Q: What does GGA-PBEsol give for ScMg2Se3F [P-6m2] (-1.5% biaxial strain in the (0001) plane)?
A: The lowest zone-centre optic mode frequency (negative when imaginary) is 90.29 cm-1, the mean electronic dielectric constant ε_∞ is 7.940 and the long-wavelength index of refraction (isotropic average) is 2.818.

Q: What does GGA-PBE give for bismuth phosphide [R3m]?
A: The lowest zone-centre optic mode frequency (negative when imaginary) is 145.4 cm-1.

Task: estimate the RPBE result for TaTiSi2 [Cmmm].
Answer: lowest zone-centre optic mode frequency (negative when imaginary) -38.54 cm-1

Task: estimate the GFN1-xTB (tight binding) result for AlB3N2P2 [Cm].
Answer: lowest zone-centre optic mode frequency (negative when imaginary) 193.3 cm-1

Q: What does SevenNet-l3i5 (machine-learned potential) give for ordered Mg0.5Hg0.5O [P3m1]?
A: The lowest zone-centre optic mode frequency (negative when imaginary) is 65.12 cm-1.

Task: estimate the rigid-ion Morse (force field) result for BaTiO3 [Amm2] (+3% uniaxial strain along [010], other dimensions held) (remark: doubtful).
Answer: lowest zone-centre optic mode frequency (negative when imaginary) 173.9 cm-1

Task: estimate the DFT-LDA result for SnSi5 [P3m1] (+1.2% biaxial strain in the (0001) plane).
Answer: lowest zone-centre optic mode frequency (negative when imaginary) 69.54 cm-1

Q: What does SevenNet-0 (machine-learned potential) give for RbLuSe2 [R-3m] (+6.75% shear strain between [11-20] and [1-100])?
A: The lowest zone-centre optic mode frequency (negative when imaginary) is 54.80 cm-1.

Task: estimate the SevenNet-0+D3(BJ) (machine-learned potential) result for Cd2MnZnTe4 [Cm].
Answer: lowest zone-centre optic mode frequency (negative when imaginary) 28.08 cm-1

Q: What does GGA-PBEsol give for a sheet of HfSnTe4?
A: The lowest zone-centre optic mode frequency (negative when imaginary) is 10.84 cm-1.

Task: estimate the GGA-PBE result for MgZnO2 [P3m1] (-1.5% uniaxial strain along [1-100]).
Answer: lowest zone-centre optic mode frequency (negative when imaginary) 127.3 cm-1 and mean electronic dielectric constant ε_∞ 3.761

Q: What does GGA-PBEsol give for LaHg2 [P6/mmm] (remark: doubtful)?
A: The lowest zone-centre optic mode frequency (negative when imaginary) is 46.87 cm-1.

Task: estimate the PET-OMat-S (machine-learned potential) result for SrCaHfAlO6 [F-43m].
Answer: lowest zone-centre optic mode frequency (negative when imaginary) -125.5 cm-1

Task: estimate the PBE+D3(BJ) result for AuBiCl4 [Cmmm].
Answer: lowest zone-centre optic mode frequency (negative when imaginary) -99.93 cm-1

Q: What does EAM (force field) give for CoCu [Cmme]?
A: The lowest zone-centre optic mode frequency (negative when imaginary) is -63.20 cm-1.

Q: What does MACE-MPA-0 (machine-learned potential) give for Fe5Ni [P-3m1]?
A: The lowest zone-centre optic mode frequency (negative when imaginary) is 44.40 cm-1.

Task: estimate the PBE+D3(BJ) result for In2Ga2SSe3 [P3m1] (-2% uniaxial strain along [11-20]).
Answer: lowest zone-centre optic mode frequency (negative when imaginary) 17.34 cm-1

Task: estimate the PET-OMat-S (machine-learned potential) result for Ag5NiSn2 [Pmm2].
Answer: lowest zone-centre optic mode frequency (negative when imaginary) 12.50 cm-1

Q: What does GGA-PBE give for rutile titanium dioxide (-2.4% uniaxial strain along [001], other dimensions held)?
A: The lowest zone-centre optic mode frequency (negative when imaginary) is 94.95 cm-1, the mean electronic dielectric constant ε_∞ is 7.773 and the long-wavelength index of refraction (isotropic average) is 2.788.
As measured, unstrained TiO2 (rutile, P42/mnm) has an electronic permittivity of 7.3 (square of refractive index) and a refractive index of 2.616 (at 589 nm, lower of two principal indices).

Q: What does EAM (force field) give for PdFe [R-3m]?
A: The lowest zone-centre optic mode frequency (negative when imaginary) is 106.4 cm-1.

Task: estimate the DFT-LDA result for CaSe2 [I4/mmm].
Answer: lowest zone-centre optic mode frequency (negative when imaginary) -32.97 cm-1

Q: What does PBE+D3(BJ) give for Li2AuBi [F-43m]?
A: The lowest zone-centre optic mode frequency (negative when imaginary) is 87.23 cm-1.

Task: estimate the PBEsol+D3 result for K6NBr3 [Fm-3m].
Answer: lowest zone-centre optic mode frequency (negative when imaginary) -61.53 cm-1

Q: What does PBE+D3(BJ) give for Ga4TeSe2S [P3m1]?
A: The lowest zone-centre optic mode frequency (negative when imaginary) is 19.55 cm-1.

Q: What does r²SCAN give for trigonal tellurium?
A: The lowest zone-centre optic mode frequency (negative when imaginary) is 82.11 cm-1.

Q: What does MACE-MPA-0 (machine-learned potential) give for Ca6CP2Te [P4/mmm]?
A: The lowest zone-centre optic mode frequency (negative when imaginary) is -188.4 cm-1.

Q: What does PET-MAD-S 1.6 (machine-learned potential) give for beta-Sn3N4 [P63/m]?
A: The lowest zone-centre optic mode frequency (negative when imaginary) is 42.12 cm-1.

Task: estimate the DFT-LDA result for Cd3SeTe2 [P3m1] (at 1.5 GPa).
Answer: lowest zone-centre optic mode frequency (negative when imaginary) 24.85 cm-1

Task: estimate the GGA-PBEsol result for KMgHBr2 [Pmmm].
Answer: lowest zone-centre optic mode frequency (negative when imaginary) 69.32 cm-1, mean electronic dielectric constant ε_∞ 3.400 and long-wavelength index of refraction (isotropic average) 1.844

Task: estimate the MACE-MPA-0+D3(BJ) (machine-learned potential) result for CTi2O6 [C2].
Answer: lowest zone-centre optic mode frequency (negative when imaginary) 75.63 cm-1

Task: estimate the PET-OMAD-S+D3(BJ) (machine-learned potential) result for LaCuOS [P4/nmm] (remark: doubtful: it relaxed to a cell whose proportions differ from the given one's by over 8%).
Answer: lowest zone-centre optic mode frequency (negative when imaginary) 34.07 cm-1

Q: What does SevenNet-0 (machine-learned potential) give for YLuAl2O6 [Pmma]?
A: The lowest zone-centre optic mode frequency (negative when imaginary) is -125.5 cm-1.